Simulation summary

formula; space group; case; method; remark; result
(110)-oriented tetragonal intermetallic YSc₂Al surface; P4mm; 9.4 Å film; HSE06 hybrid DFT; -; E_vac − EF 3.09 eV
IrCoCuAl; F-43m; (110) surface, 4.1 Å film; HSE03; -; calculated bandgap energy 0.00 eV
(111)-oriented Cu3Au-type TiIr₃ surface; -; 6.6 Å film; DFT-LDA; -; mean density of states in a window of roughly ±0.2 eV centred on EF 1.175 states/eV per atom
trigonal copper zinc arsenide (CuZnAs); P-3m1; -; r2SCAN meta-GGA; -; "a-axis lattice constant 4.027 Å; lattice constant c 7.225 Å; ρ 6.672 g/cm³; mean nearest-neighbour distance 2.447 Å; min. internuclear distance 2.414 Å"
Mg2CdTe3; Cc; (010) surface, 13.7 Å film; r2SCAN meta-GGA; -; IP 5.99 eV
tetragonal barium gold indium silicide (BaAuIn₂Si); I4mm; (100) slab, 6.9 Å film; HSE06 hybrid DFT; -; calculated bandgap energy 0.00 eV
monoclinic magnesium nickel oxide (Mg₄NiO₅); C2/m; -; rigid-ion Morse (force field); -; incompressibility 173 GPa
MgZnS2; P3m1; Cu substituting for Mg, 1 in 9; HSE06 hybrid DFT; -; total spin magnetic moment of the cell 1 μB
tetragonal intermetallic Rh₂AuIn; P4/mmm; Ga incorporated on the Au sublattice, 25% Ga; r2SCAN meta-GGA; -; mean density of states in a window of roughly ±0.4 eV centred on EF 0.717 states/eV per atom
Ta2MoO6; P42/mnm; -; HSE06 hybrid DFT; -; atomic volume 11.5 Å^3/atom
orthorhombic scandium iridium ruthenium arsenide (Sc₂IrRu₃As₄); C222; -; SevenNet-0 (machine-learned potential); doubtful: the cell and its end members may not have kept one structure; mixing energy relative to ScRu₂As₂ and ScIr₂As₂ in the I4/mmm structure -6.471 meV per atom
monoclinic ordered Hg₀.₂₅Mg₀.₁₂₅Cd₀.₆₂₅Te; Pm; -; PET-OMat-S (machine-learned potential); -; formation energy per atom -0.44 eV per atom
orthorhombic ordered Ba₀.₅Sr₀.₅MgIn₃; C222; -; DFT (PBEsol); -; incompressibility 41 GPa
orthorhombic beryllium zinc magnesium sulfide (BeZnMg₆S₈); Amm2; -; r2SCAN meta-GGA; -; formation energy per atom -1.49 eV per atom
triclinic ordered BaSe₁.₅S₀.₅; P1; As incorporated on the Se sublattice (site 2 of 3), 1 in 18; r2SCAN meta-GGA; -; "calculated max. energy gap near EF 0.582 eV; calculated energy separation between the highest filled and lowest empty states 0.582 eV"
cubic cesium ruthenium chloride (Cs₂RuCl₆); Fm-3m; (110) slab, 14.3 Å film; HSE06 hybrid DFT; -; electron affinity 5.40 eV